Simulation summary

We ran PBEsol ΔSCF on r2SCAN+rVV10 geometries on an N atom (in C10H24N3W; bonded to C and W) of the adsorbed product of the step O-H* + W(NtBu)2(NMe2)2 → O-W(NtBu)2(NMe2)* + HNMe2 on hydroxylated monoclinic HfO2(-111), with 2.3 terminal OH and 2.3 bridging OH per nm² (coverage 0.76 per nm²) (remark: not checked against measurements; the product may have lower forms) and found that its core-level N 1s binding-energy shift (relative to N bonded to C and W in gaseous W(NtBu)2(NMe2)2) is 0.23 eV.
When an N atom (bonded to 1 H at 1.03 Å and 3 Si at 1.81 to 2.06 Å; 4.8 Å from the defect's centre; 3.2 Å into the amorphous Si3N4 from the other interface) at an N vacancy (charge +1; 5.8 Å into the amorphous Si3N4 from the interface) in a stack of SiO2/Si3N4 interface is calculated with HSE06 ΔSCF (remark: atoms' shifts narrowly missed their lab check; one small model of the interface; atoms move off their sites; a lower structure may be missing), the N 1s binding energy shift relative to the average inside the defect-free amorphous Si3N4 is 2.54 eV.
When Sc on B's site in BN [F-43m] (charge 0, atom: N with 3 B at 1.51 Å and 1 Sc at 1.89 Å, 1.9 Å from the defect) is calculated with PBEsol ΔSCF on r2SCAN geometries (remark: such values missed their lab check), the ΔBE(N 1s) vs. defect-free bulk is -1.14 eV.
We ran r2SCAN ΔSCF on the (Sc_Al–Sc_Al) defect complex in wurtzite aluminum nitride (charge 0, atom: N with 2 Al at 1.85 to 1.86 Å and 2 Sc at 2.03 to 2.06 Å, 2.0 Å from the defect) (remark: such values missed their lab check) and found that its ΔBE(N 1s) vs. defect-free bulk is -0.56 eV, its initial-state term of ΔEB(N 1s) (defective minus perfect crystal) is -0.25 eV and its final-state contribution to the N 1s core-level shift relative to the perfect crystal is -0.31 eV.
When an N atom (bonded to 2 C and Si) of intact adsorbed SiH3(NiPr2) on bare monoclinic ZrO2(-111) (coverage 0.75 per nm²) is calculated with r2SCAN ΔSCF on r2SCAN+rVV10 geometries (remark: not checked against measurements), the N 1s core-level shift (CLS) referenced to N coordinated by 2 C and Si in gas-phase SiH3(NiPr2) is -0.72 eV, the initial-state effect on the N 1s BE shift relative to the N atom bonded to 2 C and Si in SiH3(NiPr2) vapor is 0.73 eV and the ΔEFS(N 1s) vs. N(2 C, Si) in SiH3(NiPr2)(g) is -1.45 eV.
When an N atom (bonded to 2 C and Sn, and to Ni of the surface; one of 2 alike) of intact adsorbed Sn(NMe2)4 on bare NiSi(010), in the setting Pnma, whose b is the shortest axis (coverage 0.44 per nm²) is calculated with PBEsol ΔSCF on r2SCAN+rVV10 geometries (remark: not checked against measurements; the thin slab distorts; the surface is metastable, as it has a lower form; at best metastable, as a reacted form is lower), the vacuum-referenced N 1s binding-energy shift (using the adsorbate-free surface work function) relative to N bonded to 2 C and Sn in gaseous Sn(NMe2)4 is -1.28 eV.
We ran r2SCAN ΔSCF on r2SCAN+rVV10 geometries on an N atom (in C2H6N; bonded to 2 C, and to Si of the surface) of the adsorbed product of the step HfCp(NMe2)3 → Hf(C5H5)(NMe2)2* + NMe2* on bare Si(100) in the p(2×2) buckled-dimer reconstruction (0.85 nm⁻² coverage) (remark: not checked against measurements; the product may have lower forms) and found that its N 1s core-level shift (CLS) vs. N bonded to 2 C and Hf in gas-phase CpHf(NMe2)3, averaged over 3 such atoms is 0.25 eV, its initial-state N 1s binding energy shift vs. N bonded to 2 C and Hf in gas-phase HfCp(NMe2)3, mean of 3 such atoms is 1.65 eV and its screening contribution to the N 1s binding-energy shift relative to N bonded to 2 C and Hf in cyclopentadienyltris(dimethylamido)hafnium vapour, averaged over 3 such atoms is -1.40 eV.
We ran r2SCAN ΔSCF on r2SCAN+rVV10 geometries on an N atom (in C6H18HfN3; bonded to 2 C and Hf; one of 3 alike) of the adsorbed product of the step O-H* + HfCp(NMe2)3 → O-Hf(NMe2)3* + CpH on α-cristobalite SiO2(101) surface with 4.9 single silanol groups per nm² (0.61 nm⁻² coverage) (remark: not checked against measurements; the product may have lower forms) and found that its N 1s core-level shift (CLS) vs. N bonded to 2 C and Hf in gas-phase CpHf(NMe2)3, averaged over 3 such atoms is 0.25 eV, its initial-state N 1s binding energy shift vs. N bonded to 2 C and Hf in gas-phase HfCp(NMe2)3, mean of 3 such atoms is 0.64 eV and its screening contribution to the N 1s binding-energy shift relative to N bonded to 2 C and Hf in cyclopentadienyltris(dimethylamido)hafnium vapour, averaged over 3 such atoms is -0.39 eV.
We ran HSE06 ΔSCF on an N atom (bonded to 2 Si at 1.73 to 1.74 Å and 1 Ga at 1.88 Å; 2.9 Å from the defect's centre; 1.1 Å into the amorphous Si3N4 from the interface at the Ga face (0001) of GaN) at an N dangling bond (backed by two Si and one Ga) (charge -1; 1.3 Å into the amorphous Si3N4 from the interface at the Ga face (0001) of GaN) in a stack of Si3N4 on the polar faces of GaN (remark: atoms' shifts narrowly missed their lab check; one small model of the interface) and found that its N 1s core-level shift relative to the same atom in the defect-free structure is -0.57 eV.
When an N atom (in H8NSi3; bonded to 3 Si) of reacted trisilylamine (split into ClH8NSi3 (with Cl from the slab, with no bond to the surface) and H (on Ge)) on (100)-oriented Si0.5Ge0.5 in the 2×1 dimer reconstruction with one chemisorbed Cl at every dimer atom (0.82 nm⁻² coverage) is calculated with HSE06 ΔSCF on r2SCAN+rVV10 geometries (remark: not checked against measurements; one random arrangement of the alloy; other products may be lower), the XPS chemical shift of N 1s vs. N bonded to 3 Si in SiH3(NSi2H6)(g) is -0.61 eV.
When the (Si_Ga–N_P) defect complex in zinc-blende gallium phosphide [F-43m] (charge -1, atom: N with 1 Si at 1.72 Å and 2 Ga at 1.95 Å, part of the defect) is calculated with r2SCAN ΔSCF (remark: such values missed their lab check; one k-point can split like atoms by about 0.3 eV), the N 1s core-level binding energy shift relative to substitutional N on the P site in charge state 0 is -1.33 eV, the initial-state contribution to the N 1s core-level shift relative to substitutional N on the P site in charge state 0 is -1.61 eV and the core-hole screening contribution to the N 1s binding-energy shift with respect to substitutional N_P with charge 0 is 0.28 eV.
When an N atom (bonded to 2 C and Si, and to Ti of the surface; one of 2 alike) of intact adsorbed SiH(NMe2)3 on TiO2(101) (anatase, clean surface) (0.86 nm⁻² coverage) is calculated with PBEsol ΔSCF on r2SCAN+rVV10 geometries (remark: not checked against measurements; at best metastable, as a reacted form is lower), the N 1s binding energy shift with respect to N bound to 2 C and one Si in gaseous tris(dimethylamino)silane is 0.77 eV.